First-principles data

Formula; Space group; System; Functional; Remark; r2SCAN H2O(g) dissociative chemisorption barrier [eV]; r2SCAN activation energy for dissociation of adsorbed H2O [eV]; Transition-state (TS) energy for H2O splitting at the r2SCAN level [eV]; E_ads(dissociated H2O, adjacent fragments, r2SCAN) [eV]
hexagonal Ru3Ir; P63/mmc, #194; (0001) face; r²SCAN; on (0001), O next to Ru, H to Ir; 0.22; 0.77; 0.22; -1.19